Q: What does GGA-PBEsol give for the NC-functionalized silicon face of +1%-strained 3C-SiC(111)?
A: The grafting energy E_graft is -0.246 eV per site.

Q: What does VASP (PBE) give for As/H/P-terminated Si(111) surface (1/3 coverage each) at a strain of −0.8%?
A: The grafting energy E_graft is -0.233 eV per site, the ionization energy is 4.97 eV and the vacuum level relative to the conduction band minimum is 4.47 eV.

Q: What does our DFT code (LDA) give for a 2:1 CN:As mixed monolayer on the carbon face of cubic (3C) SiC(111) strained by −2.5%?
A: The grafting energy E_graft is 0.320 eV per site, the ionization energy is 9.84 eV and the vacuum level relative to the conduction band minimum is 8.71 eV.

Q: What does VASP (PBE) give for ⅔ CH3 + ⅓ As on Si(111) at −3% strain?
A: The grafting energy E_graft is 0.0221 eV per site and the vacuum level relative to the conduction band minimum is 3.53 eV.

Q: What does our DFT code (LDA) give for CN on Ge(111) at +1.2% strain?
A: The grafting energy E_graft is 0.273 eV per site, the ionization energy is 8.85 eV and the vacuum level relative to the conduction band minimum is 8.85 eV.